Simulation summary

OH-terminated bixbyite Y2O3(111) with a bridging OH density of 3.1 nm⁻², surface Y atom (bonded to 5 O, and to Cl of the adsorbate; 1.5 Å below the adsorbate-free surface's top heavy atom) beside reacted MoO2Cl2 (split into ClMoO2 (on O and Y) and Cl (on Y)), coverage 0.52 per nm²
functional: PBEsol ΔSCF on r2SCAN+rVV10 geometries
remark: its lab check passed, but had no case like this; its calibration, in a metal, may not carry over; other products may be lower; less sure for a transition metal in a compound
Y 3d5/2 core ionization energy (relative to the vacuum level of the surface with no adsorbate, calibrated using one experimental peak): 160.28 eV